Computed values

Within LDA, rhombohedral silver tantalate (AgTaO3) (space group R-3c) (+3% uniaxial strain along [1-100]) (remark: doubtful) is found to have a me* of 0.44 m_0.

Within r²SCAN, orthorhombic W2TiVS8 (space group Cmm2) is found to have a ρ of 5.376 g/cc, an average nearest-neighbor distance of 2.322 angstrom, a lattice parameter a of 8.173 angstrom, a b-axis lattice constant of 8.211 angstrom, a cell length c of 6.655 angstrom and a ⟨d⟩ from the S site to its 3 NNs of 2.386 angstrom.

Within WC, α-Sn (space group Fd-3m) (remark: doubtful: it includes the strain energy of another functional's geometry) is found to have a ΔE with respect to the β-tin structure of 33.24 meV/atom.

Within PBE, orthorhombic RhCu (space group Cmmm) is found to have a DOS near EF (about ±0.2 eV) of 1.302 states/eV per atom and a ⟨vF⟩ of 3.469 10⁵ m/s.

Within SevenNet-0 (machine-learned potential), tetragonal SrNi2As2 (space group I4/mmm) is found to have a ΔEf of -0.68 eV/atom.

Within r²SCAN, monoclinic ordered ZnS0.75Se0.25 (space group Pm) (+0.75% uniaxial strain along [001]) is found to have a lattice parameter a of 6.315 angstrom, a b-axis lattice constant of 3.841 angstrom, a cell length c of 6.724 angstrom, a ρ of 4.445 g/cc, an average nearest-neighbor distance of 2.347 angstrom and a shortest center-to-vertex distance in the S coordination polyhedron of 2.323 angstrom.

Experimentally, MnTe (NiAs type, P63/mmc) has an ordered moment of 5 μB (for Mn). rock-salt manganese telluride was studied in HSE06 (remark: not the ground state), where its maximum spin magnetic moment on a single atom equals 4.527 Bohr magnetons.

AlTaO4 (space group P-1) (P-1 order with 71% unlike pairs) was studied in MACE-MPA-0 (machine-learned potential), where its ΔEf equals -3.10 eV/atom.